First-principles data

* ZnGeSn₂O₆ (R3): DFT (LDA) directional harmonic mean hole mass ⟨1/mh*⟩⁻¹ 1.769 m0
* CaHfNP (R3m): PET-OMat-S (machine-learned potential) volume 16.7 A^3/atom
* Al2AsSb (P3m1), (11-20) surface, 6.3 Å film: HSEsol calculated band gap 1.18 eV
* WMoSe₂S₂ (P3m1): LDA+SOC GH 44.86 GPa, VRH Young's modulus 107.2 GPa, polycrystalline Poisson's ratio ν (Hill average) 0.196
* GaAlAsSb (P3m1), (11-20) surface, 4.2 Å film: DFT (PBEsol) specific surface energy 0.52 J/m²
* PdSeS (Pca2₁), (010)-oriented surface, 17.1 Å thick film: optB88-vdW WF 4.51 eV
* In5As3Sb2 (I-4m2), (100) surface, 4.4 Å film: DFT (r2SCAN) valence band maximum below the vacuum level 4.93 eV
* Ge₃C (P-3m1), Sb-on-Ge substitution (SbGe) (next to 4 Ge), site fraction 1/24: DFT (PBE) energy of substitution 1.38 eV